DFT results

hybrid DFT (HSE06) gives trigonal ZnVBaF₆ in P312 a volume per atom of 16.0 Å³/atom.

DFT (r2SCAN) gives Al3PAs2 in P3m1 (remark: without LO-TO splitting) a maximum zone-center phonon frequency (no LO-TO splitting) of 454 cm-1.

PET-MAD-S 1.6 (machine-learned potential) gives rhombohedral ordered SnS₀.₃₇₅Se₀.₅Te₀.₁₂₅ in R3m a c44 of 24.02 GPa, a Poisson's ratio (Hill) of 0.265, a polycrystalline longitudinal sound velocity of 3.007 km/s, a speed of sound (shear waves, polycrystal) of 1.700 km/s and a Debye temperature ΘD from the average sound velocity of 186.4 K.

TM predicts that orthorhombic AgSbSn in Pmc2₁ has a N(E) within ~0.4 eV of EF of 0.406 states/eV per atom.

MACE-MPA-0 (machine-learned potential) predicts that Mg3PtZn2 in P4/mmm has a c11 of 59.07 GPa, a c12 of 64.14 GPa, a c13 of 50.92 GPa, a c33 of 73.43 GPa and a c44 of 45.88 GPa.

HISS predicts that tetragonal TbNaO₂ in I4₁/amd (+1% biaxial strain in the (001) plane) has a net spin moment of 1.50 μ_B/atom.

PET-OMat-S (machine-learned potential) predicts that tetragonal Au₂YBa in P4/mmm has a volume per atom of 27.8 Å³/atom.

DFT-PBEsol predicts that Heusler AlRu₂Nb (+1% uniaxial strain along [111]) (remark: without LO-TO splitting) has a maximum zone-center phonon frequency (no LO-TO splitting) of 309 cm-1.